Calculations on the Li_Zn defect in MgZnSn (Cmc2₁, no. 36) (1 out of 8) with r2SCAN+SOC yield a density of states within about 0.4 eV of the Fermi level of 0.205 states/eV per atom. With GGA-PBEsol, we obtain for Zr substituting for Sr (next to 12 Al, 1 Ca and 3 Sr) in Sr3CaAl8 (Cm) (1 in 9) a substitution energy of 0.19 eV. Calculations on FrAgSnCl₅F (P1, no. 1) with r²SCAN yield a bulk modulus of 12 GPa. Calculations on a (112̄0)-oriented surface of HfAuAl (P6₃/mmc, no. 194) (6.7 Å slab) with LDA (remark: doubtful: it includes the strain energy of another functional's geometry) yield a surface energy of 2.17 J/m².